Computed values

| compound | system | method | remark | mean Cl-Al ICOHP for added Cl bonded to 1 Al [eV] | ICOBI bond index of the Cl–Al bonds, averaged over added Cl with Al coordination number 1 |
|---|---|---|---|---|---|
| alpha-Al2O3 (0001) bearing 15.3 bridging OH per nm², with 0.7 OH per nm² replaced by Cl | 1.37 nm^2 surface supercell | r²SCAN+rVV10 | from a provisional projection | -4.13 | 0.46 |